DFT results

compound, case, theory, remark, saddle-point energy relative to the isolated neutral passivated site and a hole at the top of the Ge valence band [eV]
near-interface Si dangling bond (two O and one Ge back-bonds) at SiO2/Ge(001), "1.1 Å into the amorphous SiO2 from interface 2, total charge +1, reaction: Si-H → bare Si + H in a nearby bond", HISS, "one path at one site in one model; a route with other bond changes is lower; more than one step, with one saddle converged; the same calculation in HSE06 missed its lab check", 2.56